Calculated properties

With r²SCAN+rVV10, we obtain for a 2-atom Sn nanocluster on Ru(0001) with O occupying 25% of the hcp hollows in a (2×2) superstructure (most stable flat-lying geometry) (remark: the slab's magnetism may be an artefact) a shortest Sn-Sn distance within the cluster of 3.09 Å, a shortest distance to a surface Ru atom of 2.68 Å, a net Bader charge on the cluster of 0.95 e, a net Hirshfeld spin moment on the cluster of 0.0 μB and an adhesion energy against the free cluster frozen in this shape (positive if bound) of 6.20 eV.
Calculations on Sn_5 on clean TiN(100) (most stable isomer not lying flat on the surface) with r²SCAN+rVV10 yield a shortest Sn-Sn distance within the cluster of 2.90 Å, a shortest distance to a surface N atom of 2.74 Å, a net Bader charge on the cluster of -0.69 e, a net Hirshfeld spin moment on the cluster of 0.0 μB and an adhesion energy against the free cluster frozen in this shape (positive if bound) of 4.20 eV.
With r²SCAN+rVV10, we obtain for a supported Sn_6 cluster on hydroxylated α-Al$_2$O$_3$(0001) at a bridging-OH density of 15.3 nm⁻² (most stable isomer not lying flat on the surface) a shortest Sn-Sn distance within the cluster of 2.86 Å, a shortest distance to a surface O atom of 2.28 Å, a net Bader charge on the cluster of 0.01 e, a net Hirshfeld spin moment on the cluster of 0.0 μB and an adhesion energy against the free cluster frozen in this shape (positive if bound) of 1.21 eV.
With GGA-PBEsol, we obtain for an adsorbed tin cluster of 3 atoms on the clean Ta-terminated θ-TaN(0001) surface (most stable isomer not lying flat on the surface) (remark: the program warned about an electronic state) a shortest Sn-Sn distance within the cluster of 2.62 Å, a shortest distance to a surface Ta atom of 2.78 Å, a net Bader charge on the cluster of -0.31 e, a net Hirshfeld spin moment on the cluster of 0.9 μB and an adhesion energy against the free cluster frozen in this shape (positive if bound) of 3.38 eV.